At the r2SCAN-D4//ωB97X-D3(BJ) level, the gas-phase dissociation InCl(OtBu) → In(OtBu) + Cl (remark: not checked against measurements) shows a bond dissociation energy at 0 K of 2.28 eV. According to r2SCAN-D4//ωB97X-D3(BJ), the gas-phase dissociation Et2S → CH3CH2SCH2CH2 + H (parent molecule: diethyl sulfide) (remark: not checked against measurements) has a bond dissociation energy at 0 K of 4.01 eV. According to PBE0-D3(BJ)//ωB97X-D3(BJ), the gas-phase dissociation VO(OiPr) → V(OiPr) + O (remark: not checked against measurements) has a bond dissociation energy at 0 K of 6.18 eV. According to ωB97M-V//ωB97X-D3(BJ), the gas-phase dissociation PH2(vinyl) → PH2 + C2H3 (remark: not checked against measurements) has a bond dissociation energy at 0 K of 3.47 eV. According to r2SCAN-D4//ωB97X-D3(BJ), the gas-phase dissociation BMe2(NMe2) → BMe2 + NMe2 (remark: not checked against measurements) has a bond dissociation energy at 0 K of 4.87 eV. At the PBE0-D3(BJ)//ωB97X-D3(BJ) level, the reaction SbHBr2(g) → SbHBr(g) + Br(g) (remark: not checked against measurements) shows a bond dissociation energy at 0 K of 2.75 eV. According to PBE0-D3(BJ)//ωB97X-D3(BJ), vapor-phase TiF2(NH3) splitting into neutral TiF2 and NH3 fragments (remark: not checked against measurements) has a bond dissociation energy at 0 K of 1.23 eV. At the r2SCAN-D4//ωB97X-D3(BJ) level, the gas-phase dissociation GaH(OtBu) → GaH + OtBu (remark: not checked against measurements) shows a bond dissociation energy at 0 K of 2.52 eV. At the r2SCAN-D4//ωB97X-D3(BJ) level, the reaction SiHCl3(g) → SiHCl2(g) + Cl(g) (remark: not checked against measurements) shows a bond dissociation energy at 0 K of 4.60 eV. At the CCSD(T)//ωB97X-D3(BJ) level, the reaction RuOF4(g) → RuOF3(g) + F(g) (remark: not checked against measurements; some of this molecule's thresholds have a large triples correction) shows a bond dissociation energy at 0 K of 2.99 eV. At the ωB97M-V//ωB97X-D3(BJ) level, the gas-phase dissociation C2HF → CF + CH (parent molecule: fluoroacetylene) (remark: not checked against measurements) shows a bond dissociation energy at 0 K of 7.46 eV. At the CCSD(T)//ωB97X-D3(BJ) level, the reaction NF2Cl(g) → NF2(g) + Cl(g) (remark: not checked against measurements) shows a bond dissociation energy at 0 K of 1.47 eV.